{"formula": "ordered FePt₂Se₀.₅S₁.₅", "sg": "Cm", "xc": "LDA", "density of states within about 0.2 eV of the Fermi level [states/eV per atom]": 0.565}
{"formula": "Mo₃CrAl₂C₂", "sg": "P3m1", "case": "shear strain of +2.25% between the [11̄00] and [112̄0] directions", "xc": "r2SCAN", "density of states within about 0.2 eV of the Fermi level [states/eV per atom]": 0.579, "energy relative to the unstrained cell [meV/atom]": 2.712, "shear stress [GPa]": 2.999}
{"formula": "LiAgHgTaTe4", "sg": "P222", "xc": "LDA", "density of states within about 0.2 eV of the Fermi level [states/eV per atom]": 0.224}
{"formula": "NbRu2Al3", "sg": "P4/mmm", "case": "+1.12% shear strain between [001] and [100]", "xc": "r2SCAN", "density of states within about 0.2 eV of the Fermi level [states/eV per atom]": 0.666, "energy relative to the unstrained cell [meV/atom]": 0.697, "shear stress [GPa]": 1.394}
{"formula": "YRh₂P₂", "sg": "P4/nmm", "xc": "rMS-RPBEl", "density of states within about 0.2 eV of the Fermi level [states/eV per atom]": 0.449}
{"formula": "Ta₂CuCS₂", "sg": "P3m1", "xc": "LDA", "density of states within about 0.2 eV of the Fermi level [states/eV per atom]": 0.245}
{"formula": "ScAl₂BP₄", "sg": "Imm2", "case": "same cell size and shape as GaAl₂BP₄", "xc": "N12", "density of states within about 0.2 eV of the Fermi level [states/eV per atom]": 0.294}
{"formula": "Fe2Cu4SeS3", "sg": "Cm", "xc": "r2SCAN+rVV10", "density of states within about 0.2 eV of the Fermi level [states/eV per atom]": 0.424}
{"formula": "CoFe", "sg": "C2/m", "case": "biaxially strained by +3% in the (001) plane", "xc": "rMS-RPBEl", "density of states within about 0.2 eV of the Fermi level [states/eV per atom]": 1.014, "mean Fermi velocity [10⁵ m/s]": 2.477, "spin polarisation near the Fermi level [%]": -68.18, "largest spin moment on one atom [μB]": 2.542, "measured": "unstrained Fe0.5Co0.5 (B2, Pm-3m): ordered moment = 3 μB (for Fe, ordered alloy, approximate value, polarised neutron diffraction)"}
{"formula": "Mn2PdNiSb2", "sg": "R3m", "xc": "r2SCAN", "density of states within about 0.2 eV of the Fermi level [states/eV per atom]": 0.292, "spin polarisation near the Fermi level [%]": 43.46, "largest spin moment on one atom [μB]": 4.044}
{"formula": "Re₅Ag₃", "sg": "Cmm2", "case": "same cell size and shape as Nb₅Ag₃", "xc": "PBEsol", "density of states within about 0.2 eV of the Fermi level [states/eV per atom]": 0.992}
{"formula": "Hf4Co3Au", "sg": "Pm", "xc": "HISS", "remark": "doubtful: it relaxed to a cell whose proportions differ from the given one's by over 8%", "density of states within about 0.2 eV of the Fermi level [states/eV per atom]": 0.489}
{"formula": "ordered Sr₀.₅Ca₀.₅AuAl", "sg": "P3̄m1", "xc": "PBEsol", "density of states within about 0.2 eV of the Fermi level [states/eV per atom]": 0.590}
{"formula": "TaW₇", "sg": "Immm", "xc": "r2SCAN", "density of states within about 0.2 eV of the Fermi level [states/eV per atom]": 0.334, "shear modulus (Hill average) [GPa]": 150.3, "Young's modulus (Hill average) [GPa]": 387.4, "Poisson's ratio (Hill average)": 0.288, "longitudinal speed of sound in a polycrystal [km/s]": 5.172, "transverse speed of sound in a polycrystal [km/s]": 2.820}
{"formula": "SrPdAl", "sg": "P6̄2m", "case": "same cell size and shape as SrPdIn", "xc": "MS0", "density of states within about 0.2 eV of the Fermi level [states/eV per atom]": 0.557}
{"formula": "MgAu₂Ga", "sg": "Fm3̄m", "xc": "HSE06", "density of states within about 0.2 eV of the Fermi level [states/eV per atom]": 0.219, "mean Fermi velocity [10⁵ m/s]": 14.35}
{"formula": "ordered W₀.₅Mo₀.₅PSb", "sg": "Cm", "case": "biaxially strained by +1.2% in the (001) plane", "xc": "PBEsol", "density of states within about 0.2 eV of the Fermi level [states/eV per atom]": 0.234, "energy relative to the unstrained cell [meV/atom]": 4.330, "mean in-plane stress, positive in tension [GPa]": 3.337}
{"formula": "NbAlMo₆", "sg": "P4/mmm", "case": "biaxially strained by +4.5% in the (001) plane", "xc": "r2SCAN", "density of states within about 0.2 eV of the Fermi level [states/eV per atom]": 1.044, "energy relative to the unstrained cell [meV/atom]": 64.59, "mean in-plane stress, positive in tension [GPa]": 13.49}
{"formula": "Mg2HfGa", "sg": "P4/mmm", "xc": "SCAN+rVV10", "density of states within about 0.2 eV of the Fermi level [states/eV per atom]": 0.409, "mean Fermi velocity [10⁵ m/s]": 5.463}
{"formula": "Zr₂TiSe₃Te₃", "sg": "P3m1", "case": "under an applied pressure of 4.5 GPa", "xc": "LDA", "density of states within about 0.2 eV of the Fermi level [states/eV per atom]": 0.339}
{"formula": "La₂Pd₂Sn", "sg": "P4/mbm", "case": "same cell size and shape as U₂Pd₂Sn", "xc": "PBEsol", "density of states within about 0.2 eV of the Fermi level [states/eV per atom]": 0.613}
{"formula": "USiS", "sg": "P4/nmm", "case": "biaxially strained by +0.8% in the (001) plane", "xc": "LDA (VWN)", "density of states within about 0.2 eV of the Fermi level [states/eV per atom]": 1.711, "spin polarisation near the Fermi level [%]": 57.92, "largest spin moment on one atom [μB]": 1.364}
{"formula": "Sr₄Zn", "sg": "I4/mmm", "xc": "HSE06", "density of states within about 0.2 eV of the Fermi level [states/eV per atom]": 1.000, "shear modulus (Hill average) [GPa]": 9.97, "Young's modulus (Hill average) [GPa]": 24.38, "elastic constant C11 [GPa]": 34.71, "elastic constant C12 [GPa]": 0.27, "elastic constant C13 [GPa]": 8.76}
{"formula": "Al₂B₂P₃Sb", "sg": "P3m1", "xc": "r2SCAN+SOC", "density of states within about 0.2 eV of the Fermi level [states/eV per atom]": 0.194}
{"formula": "CoS", "sg": "P4₂/mmc", "xc": "AM05", "density of states within about 0.2 eV of the Fermi level [states/eV per atom]": 1.077, "mean Fermi velocity [10⁵ m/s]": 2.398}
{"formula": "Zr₂CoNiSi₂", "sg": "R3̄m", "xc": "r2SCAN", "density of states within about 0.2 eV of the Fermi level [states/eV per atom]": 0.714}
{"formula": "MnRu₃", "sg": "Pmmn", "case": "biaxially strained by +2.4% in the (001) plane", "xc": "r2SCAN", "density of states within about 0.2 eV of the Fermi level [states/eV per atom]": 0.933, "energy relative to the unstrained cell [meV/atom]": 28.20, "mean in-plane stress, positive in tension [GPa]": 14.16}
{"formula": "TiPd₂Ag₄", "sg": "C2/m", "case": "under an applied pressure of 10 GPa", "xc": "MS1", "density of states within about 0.2 eV of the Fermi level [states/eV per atom]": 0.432}
{"formula": "Zr5S4", "sg": "I4/m", "case": "+0.75% biaxial strain in the (001) plane", "xc": "PBEsol", "density of states within about 0.2 eV of the Fermi level [states/eV per atom]": 0.735, "energy relative to the unstrained cell [meV/atom]": 1.141, "mean in-plane stress, positive in tension [GPa]": 1.170}
{"formula": "Sc₂FeRu₃C₂P₂", "sg": "Cm", "case": "biaxially strained by +1.6% in the (100) plane", "xc": "vdW-DF2", "density of states within about 0.2 eV of the Fermi level [states/eV per atom]": 0.413}
{"formula": "MnP-type MoAs", "xc": "vdW-DF3-opt1", "density of states within about 0.2 eV of the Fermi level [states/eV per atom]": 0.601}
{"formula": "TiNbPd8", "sg": "P4/m", "case": "at 2 GPa", "xc": "optPBE-vdW", "density of states within about 0.2 eV of the Fermi level [states/eV per atom]": 0.883}